Within DFT-r2SCAN, substitutional Co on the Ir site (CoIr) in IrNiCu2Al4 (space group Cmm2) (1 in 4) is found to have a unit-cell parameter a of 5.125 Å, a b of 7.799 Å, a c of 5.117 Å, an average distance from the impurity site to the 12 nearest atoms of 2.609 Å and a ΔV_atom/V_atom of -1.239 %.

Within r²SCAN+rVV10, the (010) surface of KCNS (space group Pbcm) (16.4 Å film) is found to have a calculated VBM–CBM gap of 4.6 eV.

Within MS-B86bl, substitutional Se on the Br site (SeBr) (5-fold site) in CsBeBr3 (space group C2/m) (1 in 24) (remark: doubtful: it includes the strain energy of another functional's geometry) is found to have a ΔE_sub of 2.2 eV.

Within DFT-HSE06, ordered Cd0.75Hg0.25Se0.25S0.75 (space group Amm2) is found to have a CBM effective mass of 0.12 m₀.

Cu2O3 (space group Fdd2) was studied in DFT-HSE06, where its calculated widest gap in the density of states around E_F equals 1.674 eV and its calculated occupied-unoccupied gap equals 1.674 eV.

A neutral Sb vacancy defect (VSb) (4-fold site) in BaCu2Sb2 (space group P4/nmm) (30-atom cell) was studied in r²SCAN+SOC, where its near-Fermi-level density of states (DOS, window half-width ≈ 0.4 eV) equals 0.302 states/eV per atom.

Within DFT-PBEsol, substitutional N on the O site (NO) (site 6 of 8) in stannic oxide (SnO2) (space group P1) (12.5% N) is found to have a net spin magnetisation per cell of 1 Bohr magnetons and a largest on-site spin moment of 0.611 Bohr magnetons.

Substitutional Al on the Cd site (AlCd) (site 2 of 3) in ordered Cd0.6Zn0.4S0.6Te0.4 (space group Cm) (1 in 9) was studied in PET-OMat-S (machine-learned potential), where its ΔE_sub equals 0.0 eV.

HfGa2Al3 (space group P-4m2) was studied in DFT-HSE06, where its near-Fermi-level density of states (DOS, window half-width ≈ 0.4 eV) equals 0.297 states/eV per atom.

Within HSE12, the (100) surface of InAl4PSb4 (space group I-4) (14.4 Å film) is found to have a conduction band minimum below the vacuum level of 4.3 eV.

ordered Sr0.5Ca0.5Mg4Ge3 (space group I4/mmm) was studied in PET-OMAD-S (machine-learned potential), where its bulk modulus B_0 equals 48 GPa.

clausthalite (lead(II) selenide) was studied in DFT-PBEsol, where its speed of sound (longitudinal, polycrystalline) equals 3.348 km s⁻¹, its S-wave velocity of the polycrystalline material equals 1.894 km s⁻¹ and its elastic Debye temperature θ_D equals 205.5 K. As measured, it has a longitudinal speed of sound of 3200 m/s (300 K, ultrasonic pulse-echo), a transverse speed of sound of 1.75 km/s (300 K, ultrasonic pulse-echo) and a Debye temperature of 141 K (rock-salt).

Substitutional Ta on the vanadium site (Ta_V) (site 1 of 2) in HfV2MoO6 (space group R3) (1 in 8) was studied in DFT-r2SCAN (remark: doubtful: two programs disagree under PBEsol), where its ΔE_sub equals -4.5 eV.

Neutral antisite Al on the Ag sublattice (AlAg) (site 4 of 4) in Ag2Al (space group Cm) (36-atom cell, Al-rich) was studied in DFT-PBEsol, where its energy of formation equals 0.0 eV.

a ZrTaCoSi2(100) slab (space group I-4m2) (3.8 Å film) was studied in HSE12s, where its largest on-site spin moment equals 1.950 Bohr magnetons.

Within DFT (LDA), a 2D form of ZrS2Br2 (space group P-1) (4 layers) (remark: doubtful: the cell may not be fully relaxed) is found to have an ionization energy of 6.2 eV.

ordered LaP0.5As0.5 (space group P4/mmm) was studied in DFT-HSE06 (remark: doubtful: the gap is so narrow that the bands may be crossed or inverted), where its calculated VBM–CBM gap equals 0.1 eV.

ordered In0.4Al0.6As (space group Cm) was studied in r²SCAN+rVV10, where its mean atomic volume equals 25 A^3/atom.

HfPd9Zn2 (space group P4/mmm) was studied in HSE12s, where its near-Fermi-level density of states (DOS, window half-width ≈ 0.4 eV) equals 0.572 states/eV per atom.

The (11-20) surface of LaAu2AgAl2 (space group P-3m1) (11.0 Å film) was studied in DFT-HSE06 (remark: doubtful: it includes the strain energy of another functional's geometry), where its surface formation energy equals 1.1 J m-2.

ordered Al1.5Ga0.5GeO5 (space group Cm) was studied in DFT-r2SCAN, where its alloy formation enthalpy from the Cmcm parent compounds Ga2GeO5 and Al2GeO5 equals 5.932 meV/atom.

Within DFT-PBEsol, AlInSb2 (space group Amm2) is found to have a volumetric mass density of 6.377 g/cm3, an average distance between In and its 8 nearest neighbours of 3.144 Å and an average distance between Al and its 8 nearest neighbours of 3.118 Å.

Substitutional Pd on the Ir site (PdIr) in LiSr3IrO6 (space group R-3c) (1 in 4) was studied in DFT-PBEsol, where its ΔE_sub equals 0.9 eV.

A neutral Sn vacancy defect (VSn) in CsKZnSn (space group P21/m) (32-atom cell, from the pure elements) was studied in DFT-PBEsol, where its energy of formation equals 1.9 eV.